DFT results

With r²SCAN, we obtain for AgZn6Al (P4/mmm) an interband ε2 (0.5 eV) of 209, an interband ε2 (0.75 eV) of 110, an interband ε2 (1 eV) of 64, an interband ε2 (1.25 eV) of 44, an interband ε2 (1.5 eV) of 30 and an interband ε2 (2 eV) of 11.